First-principles data

free-standing fluorite (Fm-3m) CeO2(111) slab with 6 cation layers, 1×2 cell with bare faces: 1 Hf substituted for Ce, 102 Å² cell, dopant layer = outermost cation layer by r2SCAN on r2SCAN+rVV10 geometries (remark: not checked against measurements) -> solution energy (taking up monoclinic HfO2 and giving off fluorite CeO2) 0.937 eV per Hf, Δ(E_vac,near − E_vac,far) on doping (faces near to and far from the dopants) 0.03 eV